chalcopyrite MgSiAs2 by PET-OMat-S (machine-learned potential) -> formation energy -0.30 eV/atom
TiMoS2Se2 (space group P-6m2, hexagonal) by LDA -> formation energy -1.04 eV/atom
W4CuGa (space group I422, tetragonal) by GGA-PBEsol -> formation energy 0.25 eV/atom
Ag3BiTe4 (space group C2/m, monoclinic) by r²SCAN -> formation energy -0.09 eV/atom
Ti4PdAg3 (space group P4/mmm) by vdW-DF3-opt1 -> formation energy -0.10 eV/atom
IrAg7 (space group Fm-3m, cubic) by LDA -> formation energy 0.17 eV/atom
Li2SrBr4 (space group C2/m, monoclinic) by r²SCAN -> formation energy -2.11 eV/atom
Zr2CSb (space group P63/mmc) by SevenNet-l3i5 (machine-learned potential) -> formation energy -0.85 eV/atom
CaMgLa2 (space group Fm-3m, cubic) by MACE-MPA-0 (machine-learned potential) -> formation energy 0.01 eV/atom
Rb2SrIn (space group P4/mmm, tetragonal) by r²SCAN -> formation energy 0.14 eV/atom
ordered InP0.5As0.5 (space group Pmn21, orthorhombic) by PET-OMAD-S (machine-learned potential) -> formation energy -0.20 eV/atom
LuH2O2Cl (space group P21/m) by LDA -> formation energy -2.39 eV/atom
BeHg4SSe4 (space group R3m, rhombohedral) by r2SCAN+SOC -> formation energy -0.33 eV/atom
Ti3Ge (space group Pm-3n, cubic) by RPA@r2SCAN -> formation energy -0.39 eV/atom
IrRhZnGa (space group F-43m, cubic) by MS2 (remark: doubtful: it includes the strain energy of another functional's geometry) -> formation energy -0.51 eV/atom
Sr2Au (space group Pnnm) by HSE -> formation energy -0.52 eV/atom
SnSb2S2Te2 (space group R3m, rhombohedral) by r2SCAN+rVV10 -> formation energy -0.25 eV/atom
ordered ZnZr0.5Ti0.5N2 (space group P2/m, monoclinic) by GGA-PBEsol -> formation energy -0.87 eV/atom
CuHg2InSe4 (space group I-42m, tetragonal) by PET-OMat-S (machine-learned potential) -> formation energy -0.32 eV/atom
Mg2Cd2Zn2Te5Se (space group C2, monoclinic) by GGA-PBEsol -> formation energy -0.57 eV/atom
Au2In2Sb (space group P-3m1, trigonal) by r2SCAN+D4 (remark: doubtful: it includes the strain energy of another functional's geometry) -> formation energy -0.13 eV/atom
HgMg4S5 (space group I-4m2) by PET-MAD-S 1.6+D3(BJ) (machine-learned potential) -> formation energy -1.43 eV/atom
K2Na2Cd4Bi3As (space group I4mm) by r²SCAN -> formation energy -0.39 eV/atom
ScCuZnAl (space group F-43m, cubic) by GGA-PBEsol -> formation energy -0.40 eV/atom
Cu2MgTiS2Se2 (space group Fmm2, orthorhombic) by r²SCAN -> formation energy -0.98 eV/atom
VZrCN (space group R-3m) by HSE (remark: doubtful: it includes the strain energy of another functional's geometry) -> formation energy -1.02 eV/atom
TiRhAl2 (space group P4/mmm, tetragonal) by LDA -> formation energy -0.74 eV/atom
WAu3 (space group P63/mmc, hexagonal) by rev-vdW-DF2 (remark: doubtful: it includes the strain energy of another functional's geometry) -> formation energy 0.50 eV/atom
LiAgPb2Cl6 (space group R3, rhombohedral) by LDA (remark: doubtful: it includes the strain energy of another functional's geometry) -> formation energy -1.24 eV/atom
ZnGeO3 (space group R32, rhombohedral) by r²SCAN -> formation energy -1.70 eV/atom
GeSe2O6 (space group P21/c, monoclinic) by r²SCAN -> formation energy -1.12 eV/atom
Cd2OTe (space group Pnma, orthorhombic) by LDA (remark: doubtful: it includes the strain energy of another functional's geometry) -> formation energy -0.66 eV/atom